amorphous gallium-zinc oxide (1:1 Ga:Zn), O atom (bonded to 2 Ga and 1 Zn; 3.38 Å from the defect) at interstitial H (charge -1; as H on metal; nearest metals Zn at 1.7 Å, Zn at 1.9 Å, Ga at 2.4 Å, Ga at 3.2 Å and Zn at 3.3 Å) by HSE06 on r2SCAN geometries (remark: such values missed their lab check; a learned potential made the glass; usually not the lowest form at this charge) => ¹⁷O quadrupolar coupling constant C_Q 5.00 MHz
wurtzite GaN with Sc on 41.7% of the cation sites, with the dopants confined to every second basal plane, stress-free, Ga28Sc20N48 cell, uniform polarization reversal through the layered hexagonal structure by r2SCAN+rVV10 (remark: not checked against measurements) => ΔEsw (switching barrier) 152.5 meV per formula unit, energy difference between the reversed and initial states at fixed dopant positions 0.1 meV per formula unit
MFM capacitor of tetragonal (P4mm) KNbO3 (001) with its Rh-terminated RhAl(001) top and bottom electrodes shorted, 17 cation layers, NbO2-terminated, CsCl-type RhAl strained to match the film, abrupt interfaces, single domain by TASK on r2SCAN+rVV10 geometries (remark: the same calculation in HSE06 missed its lab check; the electrode is strained by up to 5.6%; sensitive to the k-mesh; carriers spilled into the film in r2SCAN+rVV10, so barriers and fields reflect a pinned band edge, not the interface) => Φn (P pointing away from the interface) -0.04 eV, electron barrier Φe at the interface with positive bound polarization charge -0.44 eV, hole barrier Φh at the interface with negative bound polarization charge 2.48 eV, hole SBH at the interface on the head side of the polarization vector 2.88 eV
NiSi2 (nickel disilicide) in Fm-3m, #225, point defect P(Si) by r²SCAN (remark: not checked against measurements) => defect relaxation volume 1.8 Å³, strain derivative of the formation energy under tensile biaxial strain in the (001) plane -11 meV/%, strain derivative of the defect formation energy under uniaxial tension along [100] -3 meV/%